Calculated properties

Crystal	Case	Theory	Remark	Enthalpy change of the reaction at 298 K [eV]
reaction Pt(CH3)2(cod)(g) + 11 H2(g) → Pt(s) + 10 CH4(g)	cod: 1,5-cyclooctadiene	CCSD(T) with measured sublimation enthalpies	-	-9.19
reaction Ru(EtCp)2(g) + Al(CH3)3(g) → RuAl(s) + 14/3 CH3CCH(g) + 11/12 C2H4(g) + 7/6 CH4(g)	-	ωB97M(2) with measured sublimation enthalpies and rev-vdW-DF2's formation energy of the solid	the same calculation in ωB97M-V missed its lab check	7.50
reaction Co(tmeda)Cl2(g) + 1/2 Si2H6(g) → Co(s) + CH3N(CH3)CHCHN(CH3)CH3(g) + SiCl2(g) + 5/2 H2(g)	tmeda: tetramethylethylenediamine	ωB97M(2) with measured sublimation enthalpies	the same calculation in ωB97M-V missed its lab check	2.48
reaction Ir(acac)(CO)2(g) + 1/2 CH3OH(g) → Ir(s) + Hacac(g) + 1/2 HCHO(g) + 2 CO(g)	Hacac: acetylacetone (enol), acac: acetylacetonate	ωB97M-V with measured sublimation enthalpies	this method missed its lab check	0.93
the reaction 1/2 [RhCl(CO)2]2(g) + 1/4 N2H4(g) → Rh(s) + 2 CO(g) + 1/4 N2(g) + HCl(g)	-	ωB97M-V with measured sublimation enthalpies	this method missed its lab check	0.37
the reaction WCl6(g) + 3 chd(g) → W(s) + 3 C6H6(g) + 6 HCl(g)	chd: 1,3-cyclohexadiene	ωB97M-V with measured sublimation enthalpies	this method missed its lab check	-1.23
reaction 4 TiCpCl3(g) + 30 H2(g) → Ti(s) + 3 TiCl4(g) + 20 CH4(g)	-	ωB97M-V with measured sublimation enthalpies	this method missed its lab check	-17.22
reaction 5 Ni(CH2CHCH2)Cp(g) + 13 Al(C2H5)3(g) → Ni5Al3(s) + 5 Al(C2H5)2Cp(g) + 5 Al(CH2CHCH2)(C2H5)2(g) + 19 C2H4(g) + 19/2 H2(g)	-	CCSD(T) with measured sublimation enthalpies and rev-vdW-DF2's formation energy of the solid	-	8.08
reaction MoO2F2(g) + 1/3 CH3CH(CH3)OH(g) → Mo(s) + CO2(g) + 1/3 H2O(g) + 2 HF(g)	-	ωB97M(2) with measured sublimation enthalpies	the same calculation in ωB97M-V missed its lab check	0.74
reaction Ru(tmm)(CO)3(g) + 6 O2(g) → Ru(s) + 5 CO2(g) + 2 CO(g) + 3 H2O(g)	tmm: trimethylenemethane	ωB97M-V with measured sublimation enthalpies	this method missed its lab check	-26.08
reaction Sc(Me-amd)3(g) + SiH3Cl(g) → ScSi(s) + 3 C2H4(g) + 6 HCN(g) + 11/2 H2(g) + HCl(g)	Me-amd: N,N'-dimethylacetamidinate	ωB97M(2) with measured sublimation enthalpies and rev-vdW-DF2's formation energy of the solid	the same calculation in ωB97M-V missed its lab check	12.63
reaction 5 TiF4(g) + 112/9 SiCl4(g) + 16 H2(g) → Ti5Si3(s) + 80/9 SiCl2F2(g) + 5/9 SiF4(g) + 32 HCl(g)	-	CCSD(T) with measured sublimation enthalpies and rev-vdW-DF2's formation energy of the solid	-	16.25
reaction Ni(iPr-amd)2(g) + SiH2Cl2(g) → NiSi(s) + 2 CH3CH(CH3)NCHCH3(g) + 2 CH3CN(g) + C2H2(g) + 2 H2(g) + 2 HCl(g)	iPr-amd: N,N'-diisopropylacetamidinate	ωB97M(2) with measured sublimation enthalpies and rev-vdW-DF2's formation energy of the solid	the same calculation in ωB97M-V missed its lab check	4.91
reaction Mo(C6H6)2(g) + Si2H6(g) → MoSi2(s) + C6H6(g) + 3 C2H2(g) + 3 H2(g)	-	ωB97M(2) with measured sublimation enthalpies and rev-vdW-DF2's formation energy of the solid	the same calculation in ωB97M-V missed its lab check	3.16
reaction NiCp2(g) + 5 N2H4(g) → Ni(s) + 10 HCN(g) + 10 H2(g)	-	CCSD(T) with measured sublimation enthalpies	-	5.62